* initially clean β-Si3N4(10-10) surface after adsorption of 0.8 HCl molecules per nm², surface area of 1.32 nm² per cell: r2SCAN+rVV10 (remark: a rebuilt layer, which a real surface needn't reach; from a provisional projection) mean H-N ICOHP for added hydrogen bonded to 1 N -8.62 eV, mean ICOBI per H–N bond, added H with 1 N neighbors 0.81